First-principles data

NaBeN (space group Pnma, #62), temperature: 300 by PET-MAD, anharmonic (SCPH), static frequency at 300 K, on a structure that the potential relaxed and DFT didn't → static frequency of the lowest optical mode at Γ at 300 K by SCPH in a learned potential 72 cm⁻¹
KBeH3 (space group Pnma), temperature: 300 by PET-OMAD, anharmonic (SCPH), static frequency at 300 K (on a structure that the potential relaxed and DFT didn't) → static frequency of the lowest optical mode at Γ at 300 K by SCPH in a learned potential -34 cm⁻¹
Li₂BaSiSe₄ (space group Ama2, #40), temperature: 300 by PET-OMAD, anharmonic (SCPH), static frequency at 300 K, on a structure that the potential relaxed and DFT didn't → static frequency of the lowest optical mode at Γ at 300 K by SCPH in a learned potential 49 cm⁻¹
EuYTiO₅ (space group P2₁/m, #11), temperature: 300 by PET-OMat, anharmonic (SCPH), static frequency at 300 K, on a structure that the potential relaxed and DFT didn't → static frequency of the lowest optical mode at Γ at 300 K by SCPH in a learned potential 59 cm⁻¹
HeCoF₃ (space group I4/mcm, #140), temperature: 300 by PET-OMat, anharmonic (SCPH), static frequency at 300 K, on a structure that the potential relaxed and DFT didn't → static frequency of the lowest optical mode at Γ at 300 K by SCPH in a learned potential 48 cm⁻¹
TlSrIO6 (space group P-6c2), temperature: 300 by PET-OMAD, anharmonic (SCPH), static frequency at 300 K (on a structure that the potential relaxed and DFT didn't) → static frequency of the lowest optical mode at Γ at 300 K by SCPH in a learned potential 39 cm⁻¹
cesium aluminum chloride (space group Pnma, #62), temperature: 300 by PET-MAD, anharmonic (SCPH), static frequency at 300 K (on a structure that the potential relaxed and DFT didn't) → static frequency of the lowest optical mode at Γ at 300 K by SCPH in a learned potential 19 cm⁻¹
Li₃CuMo₂O₈ (space group R-3m, #166), temperature: 300 by PET-MAD, anharmonic (SCPH), static frequency at 300 K (on a structure that the potential relaxed and DFT didn't) → static frequency of the lowest optical mode at Γ at 300 K by SCPH in a learned potential 100 cm⁻¹